First-principles data

formula	symmetry	system	lab value	theory	remark	E_surf [J/m^2]
monoclinic IrPd2NiGe2	P21/m, no. 11	(010) face, 7.5 Å slab	-	DFT-r2SCAN	-	1.6
CuPt-ordered Ga0.5Al0.5As	R3m, no. 160	(11-20) face, 6.0 Å slab	-	DFT-PBEsol	-	0.8
trigonal ordered Mg0.5Cd0.5Se	P3m1, no. 156	(11-20) face, 8.6 Å slab	-	AM05	doubtful: it includes the strain energy of another functional's geometry	0.3
trigonal TiMoN2	P-3m1, no. 164	(10-10) face, 4.9 Å slab	-	AM05	doubtful: it includes the strain energy of another functional's geometry	2.2
hexagonal ordered Ta0.5Nb0.5C	P-6m2, no. 187	(11-20) face, 7.6 Å slab	-	DFT-PBE	-	2.4
orthorhombic Ca3Au	Pnma, no. 62	(010) face, 9.7 Å slab	-	DFT-PBEsol	-	0.6
tetragonal In2GaNSb2	I-4m2, no. 119	(100) face, 8.2 Å slab	-	CHGNet 0.3.0 (machine-learned potential)	-	0.2
monoclinic SnSi2O6	C2/c, no. 15	(001) face, 10.2 Å slab	-	PET-OMat-S (machine-learned potential)	-	1.6
alpha-PbO2-type SnO2	Pbcn	(100) surface, 7.1 Å film	-	DFT-PBE	doubtful: it includes the strain energy of another functional's geometry	1.7
body-centered cubic W	-	(110) face, 9.0 Å slab	W (Im-3m): mean surface energy 2.9 J/m² (crystal-vapour)	revPBE	-	3.3
tetragonal Sr2MgWO6	-	(100) face, 5.6 Å slab	-	DFT (LDA)	doubtful: it includes the strain energy of another functional's geometry	1.5
monoclinic ordered Sn0.5Ge0.5S0.5Te0.5	Cm, no. 8	(010) face, 8.4 Å slab	-	rSCAN	doubtful: it includes the strain energy of another functional's geometry	0.2
sinoite (Si2N2O)	-	(010) face, 11.0 Å slab	-	PW91	doubtful: it includes the strain energy of another functional's geometry	2.2
rhombohedral AuAg	R-3m, no. 166	(11-20) face, 7.3 Å slab	-	PBE+rVV10L	doubtful: it includes the strain energy of another functional's geometry	1.2
rhombohedral Fe2O3	R-3c, no. 167	(0001) face, 4.4 Å slab	Fe2O3 (R-3c): mean surface energy 1.357 J/m²	r2SCAN+rVV10	doubtful: it includes the strain energy of another functional's geometry	1.4
Sc3Ga2N5	C2/m	(100) surface, 4.5 Å film	-	PET-OMAD-S+D3(BJ) (machine-learned potential)	-	3.5
orthorhombic CuSi2N3	Cmc21, no. 36	(110) face, 4.7 Å slab	-	DFT-r2SCAN	-	1.7
K2PbSiTe4	C2/m	(010) surface, 8.4 Å film	-	DFT-PBE	-	-0.1
cubic GeSb	Fm-3m, no. 225	(001) face, 14.3 Å slab	-	DFT-PBE	doubtful: it includes the strain energy of another functional's geometry	0.3
trigonal ordered Cs0.5K0.5Br	P-3m1, no. 164	(11-20) face, 9.4 Å slab	-	vdW-DF2	doubtful: it includes the strain energy of another functional's geometry	0.3
hexagonal HfTaN2	P-6m2, no. 187	(11-20) face, 4.6 Å slab	-	PET-OMat-S (machine-learned potential)	-	2.1
trigonal Al2Cu	P-3m1, no. 164	(10-10) face, 12.5 Å slab	-	PET-OMat-S (machine-learned potential)	-	1.0
WAs2	C2/m	(100) surface, 4.0 Å film	-	DFT-PBE	-	1.1
monoclinic Sc5InN6	C2/m, no. 12	(100) face, 6.8 Å slab	-	DFT-PBE	-	1.2
rhombohedral PtCoOSe	R3m, no. 160	(11-20) face, 4.7 Å slab	-	PET-OMAD-S (machine-learned potential)	-	0.9
monoclinic Ga2AlP2As	Cm, no. 8	(010) face, 3.9 Å slab	-	PET-MAD-S 1.6 (machine-learned potential)	-	0.7
tetragonal Mn2Al5	P4/mbm, no. 127	(100) face, 13.2 Å slab	-	DFT-PBE	-	1.6
CsCl	Pm-3m	(110) surface, 16.8 Å film	-	PBE+D4	-	0.2
covellite CuS	P63/mmc, no. 194	(0001) face, 13.7 Å slab	-	BLYP	-	0.5
L10 TiGa	P4/mmm	(110) surface, 9.8 Å film	-	PW91	doubtful: it includes the strain energy of another functional's geometry	1.3
monoclinic ordered CsK0.5Rb0.5S3	Cm, no. 8	(010) face, 7.6 Å slab	-	vdW-DF-cx	doubtful: it includes the strain energy of another functional's geometry	0.4
ThCr2Si2-type BaPd2As2	-	(100) face, 4.5 Å slab	-	DFT-PBEsol	-	0.7